Calculated properties

## V_OH defect (one H inside an O vacancy) in a-In-Ga-Zn-O with In:Ga:Zn = 2:1:1
DD-PBE0 results
remark: a learned potential made the glass; not checked against measurements
reaction energy per H for filling the vacancy with H from H2(g), standard deviation over sites (q = 0 empty, q = +1 filled, EF at CBM): 0.34 eV
reaction energy per H for filling the vacancy with H from H2(g), standard deviation over sites (q = +2 empty, q = +1 filled, EF at CBM): 0.39 eV

## Cu2O(100) with 5.6 bridging OH per nm² (a model of copper's native oxide), reaction O-H* + Ru(EtCp)(dmpd) → O-Ru(EtCp)* + Hdmpd (Ru(EtCp)(dmpd) = (2,4-dimethylpentadienyl)(ethylcyclopentadienyl)ruthenium), 1.43 nm² cell
rev-vdW-DF2//r2SCAN+rVV10 results
remark: r2SCAN+rVV10 missed its lab check on barriers; crowded by its periodic images; the saddle may be that of another motion
activation energy Ea referenced to the adsorbed state: 1.24 eV

## BCl3 on an otherwise clean Ru(0001) surface, undissociated, 0.99 molecules/nm²
r2SCAN+rVV10 results
remark: at best metastable, as a reacted form is lower in r2SCAN+rVV10
surface deformation energy: 0.21 eV
ΔE_def of the adsorbate: 2.36 eV
interaction energy between the deformed adsorbate and the deformed surface: -4.54 eV
nonlocal vdW term of the adsorption energy: -0.58 eV
ΔZPE_ads: -0.02 eV
highest adsorbate harmonic frequency: 531 1/cm

## Au (Fm-3m), slip by 1/6[11-2] on (111), under 2% compressive biaxial strain in the plane
RPBE on r2SCAN geometries results
remark: not checked against measurements
unstable stacking fault energy γ_usf with relaxation only normal to the slip plane: 34.0 mJ/m²
γ-surface energy at the full slip vector, atoms relaxed only perpendicular to the slip plane: 8.2 mJ/m²

## bare copper(111), Hf(NO3)4 adsorbed on a full inhibitor layer of aniline (bound by aniline → C6H6N* + ½ H2; 5.4 per nm²), 1.48 nm² periodic slab, gas held at 10 Pa
transition-state theory on optB88-vdW//r2SCAN+rVV10 results
remark: not checked against measurements; with estimated vibrations
base-10 logarithm of the equilibrium fractional coverage of the intact adsorbate at 250 °C, without reactions: -8.3

## clean β-Si3N4(0001) slab, F atom (bonded to Si of the surface; one of 2 alike) of reacted WF6 (split into F4W (on N and Si) and 2 × F (on Si)), adsorbed at an areal density of 0.67/nm²
r2SCAN+rVV10 results
remark: the surface is metastable, as it has a lower form; other products may be lower
length of the F-Si bond to the substrate: 1.58 angstrom
vertical distance above the highest heavy atom of the adsorbate-free surface: 1.0 angstrom

## (101) surface of α-cristobalite SiO2 with a single-silanol density of 4.9 nm⁻², Zr atom (in Cl2HOZr; bonded to O and 2 Cl, and to 2 O of the surface) of the adsorbed product of the step O-ZrCl3* + H2O → O-ZrCl2(OH)* + HCl (earlier: ZrCl4 binds at O-H and loses Cl as HCl), adsorbed at an areal density of 0.61/nm²
PBEsol ΔSCF on r2SCAN+rVV10 geometries results
remark: its lab check passed, but had no case like this; its calibration, in a metal, may not carry over; the product may have lower forms; less sure for a transition metal in a compound
Zr 3d5/2 binding energy (referenced to the vacuum level of the adsorbate-free surface, calibrated to one measured line): 187.54 eV

## diamond cubic Si (Fd-3m), In_Si defect, charge 0, spin 1/2, about Cs symmetry, nucleus: Si with 4 Si at 2.35 to 2.36 Å, 3.72 Å from the atom with the most spin
HSE results
remark: the cell is far too small for this state; the isotropic part lacks core polarization
isotropic hyperfine constant a(²⁹Si): -5.06 MHz
²⁹Si anisotropic HFCC A_aniso (A∥ = A_iso + 2A_aniso): -4.16 MHz

## bare amorphous InGaZnO4, Cl atom (bonded to Ga, and to Zn of the surface) of intact adsorbed GaCl3, coverage 0.86 per nm²
r2SCAN+rVV10 results
remark: one small patch, and a learned potential made the glass; partly dissociated, with a bond stretched by over 18%
internuclear distance of the chlorine-gallium bond: 2.52 angstrom
length of the Cl-Zn bond to the substrate: 2.23 angstrom
vertical distance above the highest heavy atom of the adsorbate-free surface: 0.5 angstrom

## anatase-type TiO2 with Ti-site co-doping by 2 Sc and 1 W per 16 formula units, space group P-4m2, lowest-energy configuration sampled, fully relaxed at zero pressure
r2SCAN+rVV10 results
remark: not checked against measurements; functionals give different space groups
Sc effective coordination number: 5.9
maximum Sc displacement from the ideal position: 0.02 angstrom
average distance from W to its bonded neighbors: 1.899 angstrom
shortest W–ligand distance: 1.867 angstrom
W effective coordination number: 5.8
maximum W displacement from the ideal position: 0.00 angstrom

## tetragonal (P42/nmc) phase of Hf0.5Zr0.5O2 doped with Ga on 12.5% of cation sites, with 3.12% of the O sites vacant for charge compensation, unstressed, disorder represented by a single Hf14Zr14Ga4O62 quasirandom cell
HSE06 on r2SCAN+rVV10 geometries results
remark: not checked against measurements; the tetragonal cell is distorted, and is tetragonal only on average
energy of the highest filled state with respect to the polar Pca2_1 phase's, with the anions as the alignment reference: 0.01 eV
CBO with respect to the polar Pca21 phase, aligned at the anions: -0.03 eV

## supported Ti_6 cluster on 1L HfS2 (1T polytype), non-reacted adsorption configuration
r2SCAN+rVV10 results
remark: this method missed its lab check; the program warned about an electronic state; its magnetic state differs between methods
energy of the heaped or upright form less the flat-lying form: 0.02 eV

## asymmetric CSL grain boundary in bcc Mo (Σ = 27, 35.4°, (1 -4 1)/(-11 -4 5)) with an O interstitial, position 1 in the MLIP stability order of 87 sites (most stable = 1), coverage of 0.79 solute atoms per nm²
r²SCAN results
remark: not checked against measurements; the solute changed the boundary's structure
E_seg relative to the most stable site in bulk Mo (negative if bound): -2.74 eV

## isolated neutral Mg–W diatomic system, lowest state found, E(AB) − E(A) − E(B)
scalar-relativistic LDA results
remark: not checked against measurements
energy relative to the separated atoms at R = 0.6 Å: 696.8 eV
energy relative to the separated atoms at R = 0.7 Å: 404.0 eV
energy relative to the separated atoms at R = 0.8 Å: 250.4 eV

## gas-phase reaction MoOBr3 + H2 → Mo(O)HBr2 + HBr
transition-state theory on ωB97M-V//PBE0-D3(BJ) results
remark: not checked against measurements
log10(k′/s⁻¹), with k′ the pseudo-first-order rate constant at 100 Pa co-reactant and 200 °C: -6.8
log10(k′/s⁻¹), with k′ the pseudo-first-order rate constant at 100 Pa co-reactant and 300 °C: -4.9
log10(k′/s⁻¹), with k′ the pseudo-first-order rate constant at 100 Pa co-reactant and 400 °C: -3.5

## hydroxylated monoclinic HfO2(-111), with 2.3 terminal OH and 2.3 bridging OH per nm², surface O atom (bonded to 4 Hf; 2.8 Å below the surface's top heavy atom; one of 6 alike)
r2SCAN+rVV10 results
length of the shortest oxygen–hafnium bond: 2.13 angstrom
longest O-Hf bond distance: 2.20 angstrom

## amorphous Ga-Zn oxide (Ga:Zn = 2:1), O atom (bonded to 3 Ga; 3.10 Å from the defect) at an O vacancy holding one H (charge -1; as H on metal; the missing O was bonded to 3 Ga; nearest metals Ga at 1.4 Å, Ga at 1.6 Å, Ga at 2.2 Å, Ga at 3.4 Å and Zn at 3.4 Å)
r²SCAN results
remark: such values missed their lab check; a learned potential made the glass; metals trap two of the electrons, and in HSE06 such forms are almost never as stable as charge +1
¹⁷O NMR quadrupolar coupling parameter C_Q: 6.03 MHz
electric-field-gradient (EFG) asymmetry η: 0.16

## N dangling bond (backed by two Si) near the interface of Si3N4 on the polar faces of GaN, 5.5 Å into the amorphous Si3N4 from interface 1, the Ga face, (0001), of GaN against Si3N4, total charge 0, reaction: N• + H2 → N-H + H
HSE results
remark: one path at one site in one model; an end point may not be fully relaxed; the path dips below its end; not checked against measurements
reaction energy, ΔE: -1.10 eV

## AlCl3 on GaN(0001) with 75% of top Ga sites capped by OH and 25% by H2O, undissociated, 0.95 molecules/nm²
RPA@PBEsol//r2SCAN+rVV10 results
remark: not checked against measurements; the slab has an unscreened polarization field; counts from the monomer, though the vapour can be largely dimers; the surface is metastable, as it has a lower form; a bond of the surface opens
binding energy to the surface (negative if bound): -2.56 eV

## amorphous In-Zn-O with In:Zn = 1:1, In atom (bonded to 5 O; to 4 O without the defect; 3.06 Å from the defect) at an O vacancy holding two H (charge +2; as one H on metal and a hydroxyl; the missing O was bonded to 4 In; nearest metals In at 1.9 Å, In at 2.2 Å, In at 2.3 Å, In at 2.3 Å and Zn at 3.5 Å)
HSE06 on r2SCAN geometries results
remark: such values missed their lab check, which had only other elements; a learned potential made the glass
¹¹⁵In C_Q: 262 MHz

## amorphous Ga-Zn-O with Ga:Zn = 1:2, O atom (bonded to 1 Ga and 2 Zn; 3.91 Å from the defect) at an O vacancy holding two H (charge 0; as two H on metals; the missing O was bonded to 1 Ga and 3 Zn; nearest metals Zn at 1.6 Å, Ga at 1.9 Å, Zn at 1.9 Å, Zn at 3.0 Å and Zn at 3.2 Å)
r²SCAN results
remark: not checked against measurements; a learned potential made the glass; with the core hole its sign may differ
initial-state O 1s core-level shift (CLS) from the mean O binding energy in the defect-free film: -0.02 eV
initial-state O 1s core-level shift (CLS) from the same atom's binding energy in the pristine structure: 0.16 eV

## amorphous In-Zn oxide (In:Zn = 1:3), O atom (bonded to 4 Zn; 3.72 Å from the defect) at an O vacancy holding two H (charge 0; as two H on metals; the missing O was bonded to 2 In and 2 Zn; nearest metals Zn at 1.9 Å, Zn at 2.3 Å, In at 2.4 Å, In at 2.6 Å and Zn at 2.7 Å)
r²SCAN results
remark: such values missed their lab check; a learned potential made the glass; includes a lasting rearrangement of the glass
¹⁷O NMR quadrupolar coupling parameter C_Q: -0.47 MHz
electric-field-gradient (EFG) asymmetry η: 0.77

## amorphous oxide with a metal composition of In:Ga:Zn = 10:1:1, In atom (with a share of the trapped electrons; neighbours O at 2.07, 2.16, 2.25 and 2.55 Å; nearest metal Ga at 2.57 Å; 5.26 Å from the defect) at interstitial H (charge -1; as a hydroxyl; nearest metals In at 2.6 Å, Ga at 2.7 Å, In at 2.7 Å, In at 3.1 Å and Zn at 3.2 Å)
r²SCAN results
remark: a learned potential made the glass; metals trap two of the electrons, and in HSE06 such forms are almost never as stable as charge +1; includes a lasting rearrangement of the glass
s-electron gain inside the atomic sphere vs. the same atom with no defect: 0.13

## *AlH → *Al + *H on the mixed Al/Rh-terminated RhAl(110) surface
RPBE//rev-vdW-DF2 results
energy barrier for the surface reaction from the adsorbed initial state: 0.48 eV